{"compound": "K3NaMnCl6", "space_group": "R-3c, no. 167", "system": "antiferromagnetic order between adjacent (0001) planes", "method": "LDA", "total magnetic moment per atom [Bohr magnetons per atom]": 0.0}
{"compound": "Zr4Cr3N7", "space_group": "C2/m, no. 12", "system": "[100] axis strained by -3%, remaining dimensions unchanged", "method": "LDA", "total magnetic moment per atom [Bohr magnetons per atom]": 0.5}
{"compound": "NbCrCSi", "space_group": "R3m, no. 160", "system": "6 GPa", "method": "PW91", "total magnetic moment per atom [Bohr magnetons per atom]": 0.2}
{"compound": "MnCo3Ni", "space_group": "R3m, no. 160", "system": "6 GPa", "method": "PBEsol", "remark": "doubtful", "total magnetic moment per atom [Bohr magnetons per atom]": 0.8}
{"compound": "MgCeRu2O6", "space_group": "R32, no. 155", "system": "2 GPa", "method": "PBEsol", "total magnetic moment per atom [Bohr magnetons per atom]": 0.2}
{"compound": "VWO4", "space_group": "Cmmm, no. 65", "system": "5 GPa", "method": "optB86b-vdW+U", "total magnetic moment per atom [Bohr magnetons per atom]": 0.3}
{"compound": "MnCoNi6", "space_group": "P4/mmm, no. 123", "system": "ε_[001] = +2%, uniaxial", "method": "PBEsol", "total magnetic moment per atom [Bohr magnetons per atom]": 1.1}
{"compound": "CoAg3", "space_group": "Cmmm", "method": "PW91", "total magnetic moment per atom [Bohr magnetons per atom]": 0.4}
{"compound": "Ba2FeMoSe6", "space_group": "I4/m, no. 87", "system": "3 GPa", "method": "r2SCAN+rVV10", "total magnetic moment per atom [Bohr magnetons per atom]": 0.4}
{"compound": "CuCrS2", "space_group": "R3m, no. 160", "system": "(0001) in-plane biaxial strain of +3%, no out-of-plane cell relaxation", "method": "r2SCAN", "total magnetic moment per atom [Bohr magnetons per atom]": 0.8}
{"compound": "MnFeCo3Ni3", "space_group": "R-3m, no. 166", "system": "under biaxial strain of +0.8% in the (0001) plane", "method": "PBEsol", "total magnetic moment per atom [Bohr magnetons per atom]": 1.4}
{"compound": "BiVTe3", "system": "two-dimensional crystal, lattice fixed to that of BiSbTe3", "method": "PBE", "total magnetic moment per atom [Bohr magnetons per atom]": 0.4}
{"compound": "Ba2FeNbO6", "space_group": "P4/mmm, no. 123", "method": "PBEsol+U", "remark": "not the ground state", "total magnetic moment per atom [Bohr magnetons per atom]": 0.5}
{"compound": "layered Li2MnO3", "space_group": "C2/m", "system": "-0.75% uniaxial strain along [100]", "method": "RPBE", "remark": "not the ground state", "total magnetic moment per atom [Bohr magnetons per atom]": 0.5}
{"compound": "hexagonal close-packed Ni", "system": "(11-20) in-plane biaxial strain of -2.4%, no out-of-plane cell relaxation", "method": "PBEsol", "total magnetic moment per atom [Bohr magnetons per atom]": 0.6, "experiment": "unstrained Ni (Fm-3m): saturation moment per atom 0.604 μB (extrapolated to 0 K)"}
{"compound": "VMoO5", "space_group": "P4/n, no. 85", "system": "under biaxial strain of -2.4% in the (001) plane", "method": "r2SCAN", "total magnetic moment per atom [Bohr magnetons per atom]": 0.1}